Computed values

Crystal & Symmetry & System & Functional & γ$_{surf}$ [J m-2] \\
\hline
ScS (scandium monosulphide) & P6$_{3}$/mmc, #194 & (20$\bar{2}$1)-oriented surface & r2SCAN+rVV10 & 1.29 \\
TiScB$_{4}$ & P6/mmm, #191 & (11$\bar{2}$4)-oriented surface & r2SCAN meta-GGA & 3.12 \\
Ti$_{2}$GeO$_{6}$ & Pbcn, #60 & (110)-oriented surface & r2SCAN meta-GGA & 1.06 \\
ThSi$_{2}$ (thorium disilicide) & P6/mmm, #191 & (11$\bar{2}$0)-oriented surface & r2SCAN meta-GGA & 0.96 \\